Within r²SCAN, Hf<sub>3</sub>C<sub>2</sub>N (P-3m1) is found to have a formation energy from the elements of -1.44 eV atom⁻¹.
CaCu<sub>9</sub>Ga<sub>4</sub> (I4/mcm) was studied in r²SCAN, where its formation energy from the elements equals -0.20 eV atom⁻¹.
Sc<sub>5</sub>Si<sub>6</sub> (Cmmm) was studied in r²SCAN, where its formation energy from the elements equals -0.76 eV atom⁻¹.
Within r²SCAN, Sc<sub>3</sub>CuGe<sub>3</sub> (C2/m) is found to have a formation energy from the elements of -0.78 eV atom⁻¹.
Within r²SCAN+rVV10, Sc<sub>2</sub>BiSe (R-3m) is found to have a formation energy from the elements of -1.31 eV atom⁻¹.
Within r²SCAN, La<sub>4</sub>OsSi (C2/c) is found to have a formation energy from the elements of -0.38 eV atom⁻¹.
Within r²SCAN, LiSr<sub>3</sub>TaO<sub>6</sub> (R-3c) is found to have a formation energy from the elements of -3.08 eV atom⁻¹.
Within r²SCAN, CuMg<sub>2</sub>GaSe<sub>4</sub> (I-42m) is found to have a formation energy from the elements of -0.99 eV atom⁻¹.
holmium pyrogermanate pyrochlore was studied in r²SCAN, where its formation energy from the elements equals -2.89 eV atom⁻¹.
Co<sub>3</sub>Ni<sub>13</sub> (Amm2) was studied in r²SCAN, where its formation energy from the elements equals 0.03 eV atom⁻¹.
Within HSE06, thallium(I) trithiocarbonate (C2/c) is found to have a formation energy from the elements of -0.10 eV atom⁻¹. In experiments on Tl2CS3 (phase not stated), the formation enthalpy is -87.9 kJ/mol (298 K).
Within r²SCAN, ordered V<sub>3</sub>Ge<sub>0.5</sub>Si<sub>0.5</sub> (Pm-3) is found to have a formation energy from the elements of -0.45 eV atom⁻¹.
MgAl<sub>2</sub>SiN<sub>4</sub> (I-42m) was studied in HSE06, where its formation energy from the elements equals -1.34 eV atom⁻¹.
Within r²SCAN, Zr6CoAs2 (P-62m) is found to have a formation energy from the elements of -0.78 eV atom⁻¹.
La2FeRhSi2 (P-4m2) was studied in r²SCAN, where its formation energy from the elements equals -0.72 eV atom⁻¹.
C49 hafnium disilicide was studied in r²SCAN, where its formation energy from the elements equals -0.56 eV atom⁻¹.
CaAgSn (P-6m2) was studied in r²SCAN, where its formation energy from the elements equals -0.56 eV atom⁻¹.
Rb2AlH2F3 (Cmmm) was studied in r²SCAN, where its formation energy from the elements equals -2.22 eV atom⁻¹.
Ta<sub>2</sub>Te<sub>3</sub> (C2/m) was studied in vdW-DF3-opt2, where its formation energy from the elements equals -0.34 eV atom⁻¹.
Ag2IrF6 (C2/m) was studied in r²SCAN, where its formation energy from the elements equals -1.49 eV atom⁻¹.
Within r²SCAN+rVV10, ordered MoSe<sub>1.5</sub>S<sub>0.5</sub> (P3m1) is found to have a formation energy from the elements of -0.81 eV atom⁻¹.
Within r²SCAN+rVV10, Ba<sub>4</sub>Bi<sub>2</sub>O (I4mm) is found to have a formation energy from the elements of -1.73 eV atom⁻¹.
Within r²SCAN, La4O4S3 (Amm2) is found to have a formation energy from the elements of -3.17 eV atom⁻¹.
BaGa(BO<sub>3</sub>)F<sub>2</sub> (P-62c) was studied in r²SCAN, where its formation energy from the elements equals -3.06 eV atom⁻¹.
Within optB86b-vdW, PbPdF<sub>4</sub> (I4/mcm) is found to have a formation energy from the elements of -1.87 eV atom⁻¹.
rocksalt hafnium nitride was studied in PBEsol, where its formation energy from the elements equals -1.88 eV atom⁻¹. Measurements on it find a formation enthalpy of -88.2 kcal/mol (B1, 298 K).
Within r²SCAN, HfTe (P-6m2) is found to have a formation energy from the elements of -0.77 eV atom⁻¹.
Within r²SCAN+rVV10, Sn<sub>3</sub>S<sub>4</sub> (C2/m) is found to have a formation energy from the elements of -0.44 eV atom⁻¹.
La<sub>2</sub>MgO<sub>4</sub> (Cmce) was studied in HSE06, where its formation energy from the elements equals -3.26 eV atom⁻¹.
Within r²SCAN, BaSrNi<sub>2</sub>O<sub>6</sub> (P-6m2) is found to have a formation energy from the elements of -1.93 eV atom⁻¹.
scandium carbodiimide (R-3c) was studied in r²SCAN+rVV10, where its formation energy from the elements equals -0.89 eV atom⁻¹.
Within r²SCAN+rVV10, Cu3NbTe2S2 (Cmm2) is found to have a formation energy from the elements of -0.51 eV atom⁻¹.